trigonal Ti3NiS6 (#163) | r²SCAN | rms displacement of Ni along c at 298 K: 0.088 angstrom | Ni RMS displacement ⊥ c at 298 K: 0.097 angstrom | rms displacement of Ti along c at 298 K: 0.084 angstrom | Ti RMS displacement ⊥ c at 298 K: 0.086 angstrom | rms displacement of S along c at 298 K: 0.077 angstrom | S RMS displacement ⊥ c at 298 K: 0.076 angstrom
orthorhombic FeBaKO3 (#64) | r²SCAN+U | root-mean-square displacement of iron atoms along a at 298 K: 0.084 angstrom | u_rms(Fe) along b at 298 K: 0.089 angstrom | rms displacement of Fe along c at 298 K: 0.081 angstrom | root-mean-square displacement of oxygen atoms along a at 298 K: 0.134 angstrom | u_rms(O) along b at 298 K: 0.127 angstrom | rms displacement of O along c at 298 K: 0.110 angstrom
Nb5Ga3 (I4/mcm) | r²SCAN | rms displacement of Nb along c at 298 K: 0.069 angstrom | Nb RMS displacement ⊥ c at 298 K: 0.063 angstrom | rms displacement of Ga along c at 298 K: 0.076 angstrom | Ga RMS displacement ⊥ c at 298 K: 0.068 angstrom
β-CuRbC2 | r²SCAN | rms displacement of Rb along c at 298 K: 0.269 angstrom | Rb RMS displacement ⊥ c at 298 K: 0.160 angstrom | rms displacement of Cu along c at 298 K: 0.101 angstrom | Cu RMS displacement ⊥ c at 298 K: 0.177 angstrom | rms displacement of C along c at 298 K: 0.103 angstrom | C RMS displacement ⊥ c at 298 K: 0.168 angstrom